With r²SCAN, we obtain for the recoil ejection of Mo from the surface of monolayer MoS₂ with O substituting for S at 8.6 per nm² (kick along the outward normal to the Mo atom, which has 3 Mo-S and 3 Mo-O bonds to the surface and lies 1.63 Å below the highest atom, 1.40 nm² cell at 0 K) (remark: not checked against measurements) a ΔE for removal of neutral Mo to infinity (all atoms frozen) of 13.45 eV.
With r2SCAN molecular dynamics, we obtain for the B recoil in BN (hexagonal BN structure, bonded to 3 N, 192-atom cell at 0 K, at r2SCAN+rVV10's lattice, kicked about 3° off [-1010], 3° from pointing at a bonded neighbour, on a line that passes 0.1 Å from the N atom 1.4 Å ahead) (remark: not checked against measurements; from the kinematics of one head-on collision with a free atom) an E_min of H ions to transfer E_d (any surviving defect) of 120 eV, an E_min of He ions to transfer E_d (any surviving defect) of 47.4 eV, an E_min of B ions to transfer E_d (any surviving defect) of 37.4 eV, an E_min of F ions to transfer E_d (any surviving defect) of 40.5 eV, an E_min of Ar ions to transfer E_d (any surviving defect) of 55.8 eV and an E_min of As ions to transfer E_d (any surviving defect) of 84.9 eV.
Calculations on the gas-phase ligand exchange SnCl4 + BBr3 → SnBrCl3 + BBr2Cl with r2SCAN-D4//ωB97X-D3(BJ) (remark: not checked against measurements) yield a reaction enthalpy ΔH_r (298 K) of -25.2 kJ/mol.
Calculations on a Ta-on-Ti substitution (TaTi) in Ti₂CN [No. 141] (an ordered alloy) with r²SCAN (remark: not checked against measurements) yield a Ta impurity formation energy, referenced to bulk Ta and bulk Ti of 0.92 eV.
Calculations on the mean spectrum of 8 random O atoms in a-GaZnO (Ga:Zn = 1:1) (defect-free, quenched sample 4, 1 eV broadening, energy scale calibrated to ZnO's measured peak) with LAK with a full core hole on r2SCAN geometries (remark: such values missed their lab check; a learned potential made the glass) yield an E_onset (O K-edge, σ = 0.25 Mb) of 532.34 eV, an E_centroid (O K-edge XAS, 528–548 eV) of 538.75 eV and an O K-edge absorption peak energy (single peak) of 534.9 eV.
With HSE06+D3(BJ)//r2SCAN+rVV10, we obtain for a cluster of 2 Sb atoms on a MoSe₂ monolayer (lowest form found, unreacted with the surface) (remark: the same calculation in r2SCAN+rVV10 missed its lab check) a binding energy per atom relative to isolated adatoms (positive = bound) of 1.28 eV, a ΔE for detaching one adatom to infinite separation on the surface of 2.56 eV and a binding energy per atom relative to free atoms (positive = bound) of 1.77 eV.
Calculations on Si on Hf's site next to interstitial Cu in monoclinic HfO2 [P21/c] (charge +3) with r²SCAN (remark: such values missed their lab check) yield an initial-state ΔE_B(O 1s) w.r.t. perfect crystal (one atom at r = 2.9 Å from defect center, higher-valued of 2 site types at this r) of 1.98 eV and a defect-induced change in the 1s binding energy of one oxygen atom 3.7 Å from the center of the defect (initial-state model, relative to the perfect crystal) of 0.67 eV.
With HSE06, we obtain for a complex of an Al-on-Si substitution and a Sn-on-Si substitution (AlSi–SnSi) in alpha-quartz SiO₂ (charge 0, spin 1/2, about C1 symmetry, nucleus: O with 1 Si at 1.61 Å and 1 Al at 1.71 Å, 2.52 Å from the atom with the most spin) (remark: HSE06, which gave the structure, may spread the hole too far) a l = 1 component of the spin population in the atom's PAW sphere of 0.156 electrons.
Calculations on diffusion of interstitial Be in Ta₄N₅ [No. 87] with optB86b-vdW on r2SCAN geometries (remark: not checked against measurements; a lower path may be missing) yield a migration energy along [001] of 4.74 eV, an upper limit on the migration energy for diffusion in all three dimensions of 4.81 eV and a formation energy of the highest transition state for Be migration, referenced to bulk Be of 5.35 eV.
Calculations on the band of the wag of H bonded to B and Ge (mixed with the rock of BH2 bonded to two Ge; twist of BH2 bonded to two Ge; one mode per cell) at the reacting site after the step B2H6(g) → BH3* + BH3(g) (at the two atoms of one dimer (bare Ge and bare Ge)) on Ge(001)-(2×1):H surface (termination intact outside the sites involved) (2.6 nm² cell) with rev-vdW-DF2 (remark: not checked against measurements; the product may have lower forms) yield an infrared intensity I_⊥ (per cell, field perpendicular to the surface plane) of 0.0 km/mol.
With r²SCAN, we obtain for a single O atom inserted into amorphous TiB₂ (in one cell, at the highest saddle of the easiest endless path, with nearby atoms B 1.45, Ti 1.95, Ti 2.06, Ti 2.43 Å away) (remark: a learned potential made the glass) a Bader atomic charge q(O) of -1.46 e, an approximate partial atomic volume of oxygen of 11.5 Å3 and a largest shift in a host atom's position (one boron atom) of 0.63 Å.
Calculations on an ordered monolayer of the carboxylic acid C3H6O2 (R-COOH → RCOO* + ½ H2, R = ethyl) on bare (110) surface of NiAl (3.46 molecules per nm², 2 per cell) with rev-vdW-DF2 yield a mean number of surface anchoring bonds of 2 per molecule and an average O–Al bond length (molecule–surface) of 1.90 Å.
With LAK on r2SCAN geometries, we obtain for an O atom (neighbours Ga at 1.95 Å (which has 5 O), In at 2.09 Å (4 O), In at 2.32 Å (5 O), In at 2.39 Å (6 O); 2.66 Å from the defect) at an O vacancy holding one H (charge +1; as H on metal; the missing O was bonded to 2 In and 2 Ga; nearest metals Ga at 1.9 Å, Ga at 2.2 Å, In at 2.4 Å, In at 2.4 Å and Zn at 3.5 Å) in amorphous InGaZnO_x (In/Ga/Zn molar ratio 2/3/1) (remark: such values missed their lab check; a learned potential made the glass) a C_Q (e²qQ/h) of ¹⁷O of -1.61 MHz and a η_Q of 0.72.
With r²SCAN, we obtain for a Zn atom (bonded to 4 O; 3.98 Å from the defect) at an O vacancy holding two H (charge 0; as two H on metals; the missing O was bonded to 4 Zn; nearest metals Zn at 1.9 Å, Zn at 1.9 Å, Zn at 2.3 Å, Zn at 2.4 Å and Zn at 3.1 Å) in a-InZnO (In:Zn = 1:5) (remark: not checked against measurements; a learned potential made the glass; with the core hole its sign may differ) an initial-state Zn 1s core-level shift (CLS) from the mean Zn binding energy in the defect-free film of 0.28 eV and a Zn 1s binding energy shift in the initial-state approximation, relative to the same atom without the defect of -0.09 eV.
Calculations on the band of the bend of NH bonded to Hf and Si (mixed with the N-C stretch of CH3 bonded to N; 2 modes per cell) at the reacting site after the step N-H* + Hf(NEtMe)4 → N-Hf(NEtMe)3* + HNEtMe on Si(100)-(2×1) with 0.5 ML NH₂ and 0.5 ML H (one of each on every dimer, NH₂ all on one side of the row) (1.2 nm² cell) with GGA-PBEsol (remark: the product may have lower forms) yield an intensity-weighted centroid of the harmonic frequencies of 967 1/cm.
With rev-vdW-DF2, we obtain for the reaction 1/3 [CuI]3(g) + SiH(CH3)3(g) → Cu(s) + SiI(CH3)3(g) + 1/2 H2(g) (remark: this method missed its lab check, putting depositions too far uphill) an electronic reaction energy ΔE_r of -0.79 eV, a Gibbs free energy of reaction at 200 °C and 1 bar partial pressure of each gas of -0.77 eV, a Gibbs free energy of reaction at 300 °C and 1 bar partial pressure of each gas of -0.77 eV and a Gibbs free energy of reaction at 400 °C and 1 bar partial pressure of each gas of -0.76 eV.